At the DFT-LDA level, zirconium-alloyed rutile TiO2 containing 1 Zr in place of Ti per 8 formula units ((001) film at +2% biaxial strain, space group C2, the ideal rutile cell's axes a ≤ b) (remark: not checked against measurements; functionals disagree on how polar it is; the cell is polar, so this may be a frozen ferroelectric's response; undoped rutile TiO2 comes out much too soft; includes local shifts around the defects) shows a formal-charge ionic polarization of 3.0 μC cm⁻².
According to r2SCAN+rVV10, perovskite BaTiO3 with 1 Ca for Ba in 8 formula units (stress-free, space group R3m, pseudocubic axes a ≤ b ≤ c) (remark: not checked against measurements; functionals give different space groups; the cell is polar, so this may be a frozen ferroelectric's response; includes local shifts around the defects) has a formal-charge ionic polarization of 24.4 μC cm⁻².
According to DFT (PBEsol), Ti-site co-substituted CaTiO3 perovskite (1 Y + 1 Nb, 8-f.u. cell) (lowest arrangement found, stress-free, space group P1, pseudocubic axes a ≤ b ≤ c) (remark: not checked against measurements; the cell is polar, so this may be a frozen ferroelectric's response; includes local shifts around the defects) has a formal-charge ionic polarization of 6.4 μC cm⁻².
At the DFT (PBEsol) level, anatase TiO2:Zn,Ta (1 Zn and 2 Ta at Ti sites, 8-formula-unit cell) (lowest arrangement found, stress-free, space group Cm, the ideal anatase cell's axes a ≤ b) (remark: not checked against measurements; the cell is polar, so this may be a frozen ferroelectric's response; includes local shifts around the defects) shows a formal-charge ionic polarization of 2.2 μC cm⁻².
At the DFT-LDA level, perovskite SrTiO3 with 3 Ba for Sr in 4 formula units (lowest arrangement found, (001) film at -2% biaxial strain, space group P4mm, pseudocubic axes a ≤ b) (remark: not checked against measurements; for one orientation of the dopants; the cell is polar, so this may be a frozen ferroelectric's response; omits the quantum motion that keeps real SrTiO3 non-polar; includes local shifts around the defects) shows a formal-charge ionic polarization of 22.5 μC cm⁻².
According to DFT-LDA, SrTiO3 with the perovskite structure ((111) film at +0.5% biaxial strain, space group Cc, pseudocubic axes a ≤ b ≤ c) (remark: not checked against measurements; functionals disagree on how polar it is; the cell is polar, so this may be a frozen ferroelectric's response; omits the quantum motion that keeps real SrTiO3 non-polar) has a formal-charge ionic polarization of 4.5 μC cm⁻².
At the r2SCAN+rVV10 level, perovskite (SrTiO3)_8 containing 7 substitutional Ba at Sr positions (one quasi-random cell, stress-free, space group R3m, pseudocubic axes a ≤ b ≤ c) (remark: not checked against measurements; the cell is polar, so this may be a frozen ferroelectric's response; omits the quantum motion that keeps real SrTiO3 non-polar; includes local shifts around the defects) shows a formal-charge ionic polarization of 22.3 μC cm⁻².
According to r2SCAN+rVV10, perovskite SrTiO3 with 1 In for Ti and 1 interstitial H in 8 formula units (lowest arrangement found, stress-free, space group P1, pseudocubic axes a ≤ b ≤ c) (remark: not checked against measurements; the cell is polar, so this may be a frozen ferroelectric's response; omits the quantum motion that keeps real SrTiO3 non-polar; includes local shifts around the defects) has a formal-charge ionic polarization of 15.6 μC cm⁻².
At the DFT-LDA level, B-doped anatase TiO2 with 1 B on the Ti sublattice and 1 H at interstitial sites per 8 f.u. (lowest arrangement found, stress-free, space group P1, the ideal anatase cell's axes a ≤ b) (remark: not checked against measurements; the cell is polar, so this may be a frozen ferroelectric's response; includes local shifts around the defects) shows a formal-charge ionic polarization of 26.6 μC cm⁻².
At the r2SCAN+rVV10 level, perovskite (SrTiO3)_4 containing 1 substitutional Zn at Sr positions (stress-free, space group Pm, pseudocubic axes a ≤ b ≤ c) (remark: not checked against measurements; the cell is polar, so this may be a frozen ferroelectric's response; omits the quantum motion that keeps real SrTiO3 non-polar; includes local shifts around the defects) shows a formal-charge ionic polarization of 41.7 μC cm⁻².
At the DFT (PBEsol) level, rutile-structured TiO2 with Ti-site co-substitution of 1 Y and 1 Ta per 8-f.u. supercell (lowest arrangement found, stress-free, space group Cm, the ideal rutile cell's axes a ≤ b) (remark: not checked against measurements; the cell is polar, so this may be a frozen ferroelectric's response; undoped rutile TiO2 comes out much too soft; includes local shifts around the defects) shows a formal-charge ionic polarization of 5.6 μC cm⁻².
According to DFT (PBEsol), zirconium-alloyed rutile TiO2 containing 1 Zr in place of Ti per 8 formula units ((101) film clamped to the lattice of SnO2, space group P1, the ideal rutile cell's axes) (remark: not checked against measurements; for one orientation of the dopants; the cell is polar, so this may be a frozen ferroelectric's response; undoped rutile TiO2 comes out much too soft; includes local shifts around the defects) has a formal-charge ionic polarization of 7.4 μC cm⁻².
At the DFT (PBEsol) level, perovskite BaTiO3 with 1 Hf for Ti in 8 formula units (stress-free, space group R3m, pseudocubic axes a ≤ b ≤ c) (remark: not checked against measurements; the cell is polar, so this may be a frozen ferroelectric's response; includes local shifts around the defects) shows a formal-charge ionic polarization of 20.9 μC cm⁻².
According to r2SCAN+rVV10, perovskite BaTiO3 with 4 Zr for Ti in 8 formula units (one quasi-random cell, stress-free, space group Cc, pseudocubic axes a ≤ b ≤ c) (remark: not checked against measurements; the cell is polar, so this may be a frozen ferroelectric's response; includes local shifts around the defects) has a formal-charge ionic polarization of 11.7 μC cm⁻².
At the r2SCAN+rVV10 level, a rutile TiO2 supercell (16 formula units) containing 1 oxygen vacancy and 2 Al substituting for Ti (lowest arrangement found, (110) film clamped to the lattice of SnO2, space group P1, the ideal rutile cell's axes a ≤ b) (remark: not checked against measurements; the rutile cell can't hold a distortion that may lower it; for one orientation of the dopants; the cell is polar, so this may be a frozen ferroelectric's response; undoped rutile TiO2 comes out much too soft; includes local shifts around the defects) shows a formal-charge ionic polarization of 7.9 μC cm⁻².
According to r2SCAN+rVV10, rutile TiO2 with 1 Y for Ti and 1 interstitial H in 16 formula units (lowest arrangement found, stress-free, space group P1, the ideal rutile cell's axes a ≤ b) (remark: not checked against measurements; the rutile cell can't hold a distortion that may lower it; the cell is polar, so this may be a frozen ferroelectric's response; undoped rutile TiO2 comes out much too soft; includes local shifts around the defects) has a formal-charge ionic polarization of 7.1 μC cm⁻².
At the r2SCAN+rVV10 level, a rutile TiO2 supercell (8 formula units) containing 1 oxygen vacancy and 2 Al substituting for Ti (lowest arrangement found, (110) film strained 50% of the way to the lattice of SnO2, space group P1, the ideal rutile cell's axes a ≤ b) (remark: not checked against measurements; functionals disagree on whether it's polar; the cell is polar, so this may be a frozen ferroelectric's response; undoped rutile TiO2 comes out much too soft; includes local shifts around the defects) shows a formal-charge ionic polarization of 20.3 μC cm⁻².
According to DFT-LDA, (In + Cl)-doped rutile TiO2 (8-f.u. cell, 1 Ti replaced with In, 1 O replaced with Cl) (lowest arrangement found, stress-free, space group Cm, the ideal rutile cell's axes a ≤ b) (remark: not checked against measurements; the cell is polar, so this may be a frozen ferroelectric's response; undoped rutile TiO2 comes out much too soft; includes local shifts around the defects) has a formal-charge ionic polarization of 16.7 μC cm⁻².
At the DFT-LDA level, SrTiO3 (perovskite, 8 f.u. cell, 1 Ga in place of Ti, 1 F in place of O) (lowest arrangement found, stress-free, space group Pm, pseudocubic axes a ≤ b ≤ c) (remark: not checked against measurements; the cell is polar, so this may be a frozen ferroelectric's response; omits the quantum motion that keeps real SrTiO3 non-polar; includes local shifts around the defects) shows a formal-charge ionic polarization of 6.0 μC cm⁻².
According to DFT-LDA, rutile-structured TiO2 with Ti-site co-substitution of 1 Al and 1 Ta per 8-f.u. supercell (lowest arrangement found, stress-free, space group Cm, the ideal rutile cell's axes a ≤ b) (remark: not checked against measurements; the cell is polar, so this may be a frozen ferroelectric's response; undoped rutile TiO2 comes out much too soft; includes local shifts around the defects) has a formal-charge ionic polarization of 6.7 μC cm⁻².
According to r2SCAN+rVV10, rutile TiO2 with 2 Dy for Ti and 1 O vacancy in 12 formula units (lowest arrangement found, stress-free, space group P1, the ideal rutile cell's axes a ≤ b) (remark: not checked against measurements; the rutile cell is partly reconstructed; the rutile cell can't hold a distortion that may lower it; the cell is polar, so this may be a frozen ferroelectric's response; undoped rutile TiO2 comes out much too soft; includes local shifts around the defects) has a formal-charge ionic polarization of 9.4 μC cm⁻².
According to DFT (PBEsol), (Al + F)-doped rutile TiO2 (8-f.u. cell, 1 Ti replaced with Al, 1 O replaced with F) (lowest arrangement found, (001) film at 0% biaxial strain, space group Cm, the ideal rutile cell's axes a ≤ b) (remark: not checked against measurements; the cell is polar, so this may be a frozen ferroelectric's response; undoped rutile TiO2 comes out much too soft; includes local shifts around the defects) has a formal-charge ionic polarization of 10.3 μC cm⁻².
At the DFT-LDA level, a periodic stack of TiO2 and ZrO2 (100) layers sharing one rutile lattice (1 and 1 cation planes in turn, stress-free, space group Cmc21, the ideal rutile cell's axes) (remark: not checked against measurements; the cell is polar, so this may be a frozen ferroelectric's response; undoped rutile TiO2 comes out much too soft) shows a formal-charge ionic polarization of 21.0 μC cm⁻².
According to r2SCAN+rVV10, CaTiO3 (perovskite, 8 f.u. cell, 2 La in place of Ca, 2 Sc in place of Ti) (one quasi-random cell, stress-free, space group P1, pseudocubic axes a ≤ b ≤ c) (remark: not checked against measurements; the perovskite cell's tilts and polarity may come from its cation order; functionals disagree on how polar it is; the cell is polar, so this may be a frozen ferroelectric's response; includes local shifts around the defects) has a formal-charge ionic polarization of 7.5 μC cm⁻².
According to r2SCAN+rVV10, a (001) superlattice of perovskite SrTiO3 and BaTiO3 (1 and 3 cation planes in turn, stress-free, space group Cm, pseudocubic axes a ≤ b) (remark: not checked against measurements; the cell is polar, so this may be a frozen ferroelectric's response; omits the quantum motion that keeps real SrTiO3 non-polar) has a formal-charge ionic polarization of 21.3 μC cm⁻².
According to DFT (PBEsol), a rutile TiO2 supercell (16 formula units) containing 1 oxygen vacancy and 2 Al substituting for Ti (lowest arrangement found, (101) film at 0% biaxial strain, space group Cm, the ideal rutile cell's axes) (remark: not checked against measurements; functionals give different space groups; for one orientation of the dopants; the cell is polar, so this may be a frozen ferroelectric's response; undoped rutile TiO2 comes out much too soft; includes local shifts around the defects) has a formal-charge ionic polarization of 10.4 μC cm⁻².
According to r2SCAN+rVV10, perovskite SrTiO3 with 2 N for O and 1 O vacancy in 4 formula units (lowest arrangement found, stress-free, space group P1, pseudocubic axes a ≤ b ≤ c) (remark: not checked against measurements; the cell is polar, so this may be a frozen ferroelectric's response; omits the quantum motion that keeps real SrTiO3 non-polar; includes local shifts around the defects) has a formal-charge ionic polarization of 10.0 μC cm⁻².
According to DFT (PBEsol), zirconium-alloyed rutile TiO2 containing 1 Zr in place of Ti per 16 formula units (stress-free, space group Fmm2, the ideal rutile cell's axes a ≤ b) (remark: not checked against measurements; functionals disagree on whether it's polar; the cell is polar, so this may be a frozen ferroelectric's response; undoped rutile TiO2 comes out much too soft; includes local shifts around the defects) has a formal-charge ionic polarization of 9.2 μC cm⁻².
According to DFT (PBEsol), perovskite BaTiO3 with 2 substitutional Al_Ti and 1 V_O in 8 formula units (lowest arrangement found, stress-free, space group P4mm, pseudocubic axes a ≤ b ≤ c) (remark: not checked against measurements; the cell is polar, so this may be a frozen ferroelectric's response; includes local shifts around the defects) has a formal-charge ionic polarization of 15.7 μC cm⁻².
At the DFT-LDA level, cerium-alloyed rutile TiO2 containing 4 Ce in place of Ti per 8 formula units (one quasi-random cell, stress-free, space group P1, the ideal rutile cell's axes a ≤ b) (remark: not checked against measurements; the rutile cell is partly reconstructed; the cell is polar, so this may be a frozen ferroelectric's response; undoped rutile TiO2 comes out much too soft; includes local shifts around the defects) shows a formal-charge ionic polarization of 23.1 μC cm⁻².
At the DFT-LDA level, a rutile TiO2 supercell (8 formula units) containing 1 oxygen vacancy and 2 Ga substituting for Ti (lowest arrangement found, (110) film clamped to the lattice of SnO2, space group P1, the ideal rutile cell's axes a ≤ b) (remark: not checked against measurements; for one orientation of the dopants; the cell is polar, so this may be a frozen ferroelectric's response; undoped rutile TiO2 comes out much too soft; includes local shifts around the defects) shows a formal-charge ionic polarization of 27.2 μC cm⁻².
According to r2SCAN+rVV10, perovskite BaTiO3 ((111) film clamped to the lattice of SrRuO3, space group R3m, pseudocubic axes a ≤ b ≤ c) (remark: not checked against measurements; the cell is polar, so this may be a frozen ferroelectric's response) has a formal-charge ionic polarization of 18.8 μC cm⁻².